DFT results

[DFT-PBEsol] BaCuSi (No. 187): D(E) averaged from about 0.2 eV below to about 0.2 eV above EF = 0.756 states/eV per atom, mean Fermi velocity ⟨vF⟩ = 3.812 10⁵ m/s
[DFT-r2SCAN] Mo₂Al (No. 164), (10-11) surface, 4.4 Å thick layer: D(E) averaged from about 0.2 eV below to about 0.2 eV above EF = 0.853 states/eV per atom
[DFT-PBEsol] Pd₂AgSn₂ (No. 164): D(E) averaged from about 0.2 eV below to about 0.2 eV above EF = 0.304 states/eV per atom
[HSE12s] PuCu2Si2 (I4/mmm) (remark: not the ground state): D(E) averaged from about 0.2 eV below to about 0.2 eV above EF = 0.191 states/eV per atom, spin polarization near EF = -0.99 %, maximum local spin moment = 4.787 Bohr magnetons